Computed values

- N-terminated ε-TaN(10-11) with one Ta atom 3.7 Å below the surface replaced by As: RPBE on rescaled rev-vdW-DF2 geometries (remark: the same calculation in rev-vdW-DF2 missed its lab check on pure metals; metastable, as a structure with a displaced host atom lies lower) substitution energy (As taken from gaseous AsH3 minus 3/2 H2, Ta returned to solid Ta) 5.18 eV
- short-circuited HfN(111)/wz-Al0.75Y0.25N(0001)/HfN(111) heterostructure with each electrode terminated by its N plane, 8 cation planes in the film, cation-ordered with zigzag chains of the minority species, lattice mismatch taken up by straining the rock-salt HfN, sharp-interface monodomain model: LDA on r2SCAN+rVV10 geometries (remark: the same calculation in HSE06 missed its lab check; an electrode reconstructed) electron barrier (interface that the polarization points away from) 2.23 eV, electron barrier (interface that the polarization points toward) 1.51 eV, hole barrier (interface that the polarization points away from) 0.60 eV, hole barrier (interface that the polarization points toward) 1.32 eV
- β-gallium(III) oxide (C2/m), Li–H complex (Li(Ga)–H(i)), Ga site in a shell of 4 O, mean radius 1.84 Å, charge states +1 and 0 with net moments of 2 μB and 1 μB respectively: HSE06 (remark: such values missed their lab check) relaxation energy (charge +1, from the geometry of charge 0) 1.12 eV, Huang Rhys factor (charge +1, from the geometry of charge 0) 26, effective phonon energy (charge +1, along the +1/0 configuration coordinate) 37 meV, relaxation energy (charge 0, from the geometry of charge +1) 1.26 eV, Huang Rhys factor (charge 0, from the geometry of charge +1) 27, effective phonon energy (charge 0, along the +1/0 configuration coordinate) 42 meV
- α-AlF3(01-12) at the pentacoordinated surface site, ligand transfer F* + SOCl2 → Cl* + SOFCl, which hands Cl to a top Al atom (originally bonded to 5 F), periodic surface cell, 1.92 nm² in area: RPBE//r2SCAN+rVV10 (remark: r2SCAN+rVV10 missed its lab check on barriers; a higher saddle may lie on the way; a lower path may exist; the barrier may be largely the molecule's release from another site) activation barrier (from the adsorbed state) 1.42 eV, transition-state energy (relative to the separated reactants) 1.05 eV, reverse barrier (from the adsorbed products) 0.10 eV
- F on O's site in amorphous InGaZnO4, at an O site originally bonded to Ga at 1.84 Å, Zn at 1.96 Å, In at 2.19 Å: HSE06 (relaxed in HSE06) (remark: a learned potential made the glass; not checked against measurements; one site in one model) Fermi level, counted upwards from the conduction band minimum, at which the ion takes two electrons and parts into a neutral O vacancy and a distant ion (charge +1) 0.77 eV
- dissociation of adsorbed CH3CHCH into CH3CCH* and H* on Al-terminated ZrAl3(110) (D0₂₃ structure): rev-vdW-DF2 (remark: this method missed its lab check) activation barrier from the adsorbed reactant 0.95 eV
- the aqueous cleavage of the Si-O bond of Si(OH)3-OC2H5 (a cluster model of deposited SiO2) by HF, 3 further explicit waters, etchant at 1 mol/L, an alternative to the lowest path found, associative path: LC-ωPBE-D3(BJ)/SMD//B3LYP-D4 (remark: this method missed its lab check) Gibbs energy barrier at 25 °C (largest rise from the reactants or any minimum reached first) 69.9 kJ/mol
- Si vacancy near the SiO2/4H-SiC(1-100) interface, 4H-SiC, 1.0 Å in from interface 1, bonding 3 C + 1 O: r2SCAN (remark: one site in one model; includes a wider rearrangement of the stack; its rebonding leaves an atom further out short of a bond; not converged with the cell's size; the same calculation in HSE06 missed its lab check) effective correlation energy U (charge -3) -0.14 eV
- HfZrO4 (Pc), Al on Zr's site next to N on O's site, polar orthorhombic phase, Hf and Zr in alternate (001) planes, charge -1, spin 1/2, on the O site with 1 Hf and 2 Zr at a mean 2.11 Å, about C1 symmetry, nucleus: O with 1 Al at 2.01 Å, 1 Zr at 2.01 Å and 1 Hf at 2.12 Å, 2.64 Å from the atom with the most spin: HSE06 net p spin on the atom (in its PAW sphere) 0.018 electrons
- bare MgO(100), F atom (in FN; bonded to N, and to Mg of the surface) of reacted NF3 (split into FN (on Mg and O) and 2 × F (on Mg)), coverage 0.71 per nm²: r2SCAN ΔSCF on r2SCAN+rVV10 geometries (remark: not checked against measurements; other products may be lower; less sure, as electrons probably drifted into a level that the hole pulls down) core-level F 1s binding-energy shift (relative to F bonded to N in gaseous NF3) -5.31 eV, final-state (screening) part of the F 1s shift (relative to F bonded to N in gaseous NF3) -2.67 eV
- a-WO3, reaction W-O + HF → W-F + H-O of one molecule with one W-O bond, at one 1.71 Å bond picked for a low transition state, with the attacked W bonded to 5 O, and the leaving O to 1 W: rev-vdW-DF2 on r2SCAN+rVV10 geometries (remark: barely checked against measurements; a learned potential made the glass; its cells are open ones, with large voids; probably about 0.2 eV too low, to judge by coupled cluster on molecules; the search is unsure in glasses with a metal; the attacked bond doesn't fully break; a higher saddle may lie on the way) transition-state energy (relative to the free gas and the empty glass) -0.36 eV, activation barrier (from the molecule's lowest state beside the bond) 0.05 eV
- SiH2I2(ad) → SiHI2(ad) + H(ad) on RuSi(110) (CsCl prototype, Ru/Si-terminated) with PF3 precoverage 3.1 nm⁻², slab area 0.97 × 10⁻¹⁴ cm² per cell: harmonic transition-state theory on r2SCAN+rVV10//rev-vdW-DF2 (remark: the same calculation in rev-vdW-DF2 missed its lab check on clean surfaces' barriers; it may split as it lands) log10 of the forward rate constant in s⁻¹ (200 °C) 12.3, log10 of the forward rate constant in s⁻¹ (300 °C) 12.4, log10 of the forward rate constant in s⁻¹ (400 °C) 12.5